DFT results

We ran B3LYP-D4/C-PCM on the first transition state in the aqueous cleavage of the Si-N bond of Si(OPO(OH)2)(OH)2-NHSiH3 (a cluster model of nitride in phosphoric acid) by water (helped by H3PO4) (3 further explicit waters, etchant at 1 mol/L, associative path; at this point: Si-O forms) and found that its Si-N bond distance (bond to the leaving group) is 1.863 Å, its magnitude of the imaginary frequency ν‡ is 133 1/cm, its length of the partially formed Si-O bond is 2.363 Å and its angle of the bond being formed to the leaving-group bond is 176 degrees.
We ran B3LYP-D4/C-PCM on the third TS of aqueous Si–N bond scission by HF in Si(OH)3-N(SiH3)2 (a molecular model of silicon nitride) (3 further explicit waters, etchant at 1 mol/L, associative path; at this point: Si-N breaks) and found that its Si-N bond distance (bond to the leaving group) is 2.358 Å and its magnitude of the imaginary frequency ν‡ is 183 1/cm.
When the second transition state in the aqueous cleavage of the Si-N bond of Si(NH2)3-NH2 (a cluster model of silicon nitride) by water (3 further explicit waters, in pure water, associative path; at this point: Si-N breaks) is calculated with B3LYP-D4/C-PCM, the Si-N bond distance (bond to the leaving group) is 2.770 Å and the magnitude of the imaginary frequency ν‡ is 69 1/cm.
When the reactant complex of the gas-phase reaction Si(CH3)3(N(CH3)2) + B(OH)(OSiH3)2 → Si(CH3)3(OB(OSiH3)2) + HN(CH3)2 (singlet; second reactant: a molecular model of boron's hydroxyl; surface modeled: silica) is calculated with ωB97X-D3(BJ), the r(Si–N) of the scissile bond is 1.76 Å, the Si–N Mayer BO (bond cleaved in the reaction) is 0.94, the r(H–O) of the scissile bond is 1.00 Å, the H–O Mayer BO (bond cleaved in the reaction) is 0.85, the silicon–oxygen distance for the bond that the reaction forms is 3.62 Å and the Mayer bond order of the Si–O bond formed in the reaction is 0.00.
When the second transition state in the aqueous cleavage of the Si-N bond of Si(NH2)(OH)2-NH2 (a cluster model of silicon nitride) by HF2⁻ (3 further explicit waters, etchant at 1 mol/L, associative path; at this point: Si-N breaks) is calculated with B3LYP-D4/C-PCM, the Si-N bond distance (bond to the leaving group) is 2.741 Å and the magnitude of the imaginary frequency ν‡ is 87 1/cm.
We ran B3LYP-D4/C-PCM on the sixth intermediate in the aqueous cleavage of the Si-N bond of Si(NH2)2F-NHSiH3 (a cluster model of silicon nitride) by water (helped by H2SO4) (3 further explicit waters, etchant at 1 mol/L, its parts already together, associative path; at this point: adduct) and found that its Si-N bond distance (bond to the leaving group) is 1.914 Å, its Si–O bond distance (new bond) is 1.618 Å and its new bond–leaving group bond angle is 96 degrees.
When the first intermediate in the aqueous cleavage of the Si-N bond of Si(NH2)2F-NH2 (a cluster model of silicon nitride) by water (3 further explicit waters, in pure water, associative path; at this point: adduct) is calculated with B3LYP-D4/C-PCM, the Si-N bond distance (bond to the leaving group) is 1.750 Å, the Si–O bond distance (new bond) is 2.079 Å and the new bond–leaving group bond angle is 84 degrees.
We ran B3LYP-D4/C-PCM on the second transition state in the aqueous cleavage of the Si-N bond of Si(OH)3-NHSiH3 (a cluster model of silicon nitride) by HF with H3PO4 (3 further explicit waters, etchant at 1 mol/L, its parts already together, associative path; at this point: Si-N breaks) and found that its Si-N bond distance (bond to the leaving group) is 2.571 Å and its magnitude of the imaginary frequency ν‡ is 59 1/cm.
When gaseous Si(NMe2)3(OEt) (name: tris(dimethylamino)(ethoxy)silane) is calculated with ωB97X-D3(BJ), the Si–N distance (center to ligand) is 1.710 Å, the silicon–oxygen distance is 1.651 Å, the smallest N–Si–N bond angle is 106 degrees, the widest angle at silicon between two Si–N bonds is 115 degrees, the minimum N-Si-O angle is 103 degrees and the largest ∠N–Si–O is 115 degrees.
We ran B3LYP-D4/C-PCM on the fourth intermediate in the aqueous cleavage of the Si-N bond of Si(NH2)3-N(CH3)2 (a cluster model of SiCN) by water (helped by H3PO4) (3 further explicit waters, etchant at 1 mol/L, associative path; at this point: adduct) and found that its Si-N bond distance (bond to the leaving group) is 1.967 Å, its Si–O bond distance (new bond) is 1.631 Å and its new bond–leaving group bond angle is 94 degrees.
When the fourth transition state in the aqueous cleavage of the Si-N bond of Si(NH2)2(OH)-NHSiH3 (a cluster model of silicon nitride) by water (helped by H2SO4) (3 further explicit waters, etchant at 1 mol/L, its parts already together, associative path; at this point: H transfer) is calculated with B3LYP-D4/C-PCM, the Si-N bond distance (bond to the leaving group) is 1.951 Å and the magnitude of the imaginary frequency ν‡ is 766 1/cm.
When gaseous Si(NH2)3 (name: triamidosilicon) is calculated with ωB97X-D3(BJ), the Si–N distance (center to ligand) is 1.729 Å and the angle between two Si–N bonds is 108 degrees.
We ran B3LYP-D4/C-PCM on the first transition state in the aqueous cleavage of the Si-N bond of Si(NH2)2F-NH2 (a cluster model of silicon nitride) by acid hydrolysis with H3O⁺ (3 further explicit waters, etchant at 1 mol/L, associative path; at this point: Si-O forms) and found that its Si-N bond distance (bond to the leaving group) is 1.700 Å, its magnitude of the imaginary frequency ν‡ is 78 1/cm, its length of the partially formed Si-O bond is 2.916 Å and its angle of the bond being formed to the leaving-group bond is 76 degrees.
When the intermediate of the Si(OH)3-NHCH3 + H3PO4 reaction (SiCN cluster model, Si–N cleavage, in water) (3 further explicit waters, etchant at 1 mol/L, associative path; at this point: adduct) is calculated with B3LYP-D4/C-PCM, the Si-N bond distance (bond to the leaving group) is 1.958 Å.
We ran B3LYP-D4/C-PCM on the first transition state in the aqueous cleavage of the Si-N bond of Si(OH)3-N(SiH3)2 (a cluster model of silicon nitride) by HF with acetic acid (3 further explicit waters, etchant at 1 mol/L, its parts already together, associative path; at this point: Si-F forms) and found that its Si-N bond distance (bond to the leaving group) is 1.719 Å, its magnitude of the imaginary frequency ν‡ is 127 1/cm, its length of the partially formed Si-F bond is 2.281 Å and its angle of the bond being formed to the leaving-group bond is 81 degrees.
When gaseous SiN⁻ (singlet, anion of: silicon mononitride) is calculated with ωB97X-D3(BJ), the silicon–nitrogen distance is 1.572 Å.